formula  symmetry  system  functional  remark  result  experiment
Mg7AlO7  P4/mmm  -  r²SCAN  -  mean surface energy of the equilibrium morphology 0.75 J/m²; surface area fraction of the dominant form on the equilibrium crystal shape 53 %; ECS flatness 2.4; elongation of the equilibrium morphology 1; equilibrium crystal shape (ECS) sphericity Ψ 0.76; nanoparticle formation energy (size 5 nm) -2.590 eV atom⁻¹  -
Cs2TiS3  Cmcm  -  HSE06  -  computed VBM–CBM gap 2.2 eV  -
Be2Se3  Cm  treated as non-magnetic  r²SCAN+rVV10  -  ΔEf -0.6 eV atom⁻¹  -
LaSi2  P4_332  -  r²SCAN  -  volume per atom 22 A^3/atom  -
YHO(011) slab  Pnma  -  r²SCAN  -  VBM depth below vacuum 5.7 eV  -
CuHgCdTe3  C2/m  -  r²SCAN+rVV10  -  ρ_calc 7.02 g/cm³; E_coh per atom 2.43 eV atom⁻¹; electronic density of states at the Fermi level N(EF) 0.408 per eV per atom  -
Ba2CaIrO6  Fm-3m  -  r²SCAN (on a learned potential's structures, which DFT didn't relax again where its forces were small, with any size correction from that potential's own relaxations)  -  migration energy for vacancy-mediated O diffusion along the most favorable pathway 1.69 eV  -
Ta4Ru5  I4/mmm  -  r²SCAN  the magnetic order is undecided  largest atom-resolved magnetic moment 0.48 μ_B; net magnetization 0.11 T; magnitude of the spin polarisation P at the Fermi energy 34 %; ferromagnetic stabilization energy relative to the lowest competing magnetic order 1 meV per magnetic atom  -
HfZr3O  Pm-3m  -  r²SCAN+rVV10  -  magnetization M 0.0 μB/atom  -
BaSrCeO4  Pnma  -  r²SCAN  -  ΔEf -3.2 eV atom⁻¹  -
BaRh4Al4  P4/mmm  -  r²SCAN  -  ρ_calc 6.91 g/cm³; E_compound − E_competing phases 185 meV/atom; E_coh per atom 5.09 eV atom⁻¹; electronic density of states at the Fermi level N(EF) 0.37 per eV per atom  -
Ni6Pd5Ge6  Cmm2  (001) surface  the study of adsorption in HSE06 (starting from r²SCAN's structures)  on one of two sides that nearly tie  energy of adsorption of CO from the Heyd–Scuseria–Ernzerhof (HSE06) functional -0.85 eV  -
BaHfTe3  Pnma  -  the study of doping limits (r²SCAN+rVV10, against HSE06's band edges)  -  p-type Fermi level limit above Ev -0.86 eV; n-type doping limit below the conduction band minimum -0.78 eV  -
HgZn2Te3(100) slab  Imm2  -  r²SCAN+rVV10  -  surface energy σ 0.4 J/m²  -
K3NaMgCl6  R-3c  -  HSE06  -  computed VBM–CBM gap 6.6 eV  -
CsCa2W2ReO12  C2/c  -  r²SCAN  -  ΔEf -2.6 eV atom⁻¹  -
Zn4P6ON12  I-43m  -  r²SCAN  -  modulus of rigidity 91 GPa; Young's modulus 232 GPa  -
KBeAs  P4/nmm  -  r²SCAN+rVV10  -  modulus of rigidity 23 GPa; Young's modulus 56 GPa  -
RbBaPdTaO6  F-43m  neutral V(O), O-rich regime  r²SCAN+rVV10  -  energy of formation 2.1 eV  -
GaSb3O6  P-1  -  r²SCAN  -  computed minimum direct band gap 3.27 eV; computed SOC-corrected band gap 3.21 eV  -
KNO3  R-3c  -  r²SCAN+rVV10  -  modulus of rigidity 5 GPa; Young's modulus 14 GPa  KNO3 (Pnma): shear modulus = 7.17 GPa, Young's modulus = 18.9 GPa
Pb7SnTe8  Fm-3m  neutral V(Pb)  r²SCAN+rVV10  -  change in net magnetic moment per vacancy 0.00 μ_B  -
AlWO3(OH)3  P6_3  -  r²SCAN+rVV10  -  ρ_calc 4.64 g/cm³; E_compound − E_competing phases 48 meV/atom; E_coh per atom 5.32 eV atom⁻¹  AlWO3(OH)3 (anthoinite): density = 4.84 g/cm³
Ge2NbOF7  P2_1  -  derived from HSE06, and from the study of self-trapping (r²SCAN+rVV10, with the carrier's self-interaction removed), with any spin-orbit correction  -  computed conduction band minimum relative to the small hole polaron level, with any spin-orbit correction to Eg 1.62 eV  -